First-principles data

Within r²SCAN, an O atom (bonded to 1 In and 2 Ga; 3.82 Å from the defect) at an O vacancy holding two H (charge 0; as two H on metals; the missing O was bonded to 1 Ga and 2 Zn; nearest metals Zn at 1.7 Å, Ga at 2.2 Å, Zn at 2.6 Å, Zn at 3.3 Å and Ga at 3.7 Å) in amorphous InGaZnO4 of low density (5.53 g/cm³) (remark: such values missed their lab check; a learned potential made the glass; includes a lasting rearrangement of the glass) is found to have a NQCC C_Q for ¹⁷O of 5.06 MHz and a quadrupolar asymmetry of 0.52.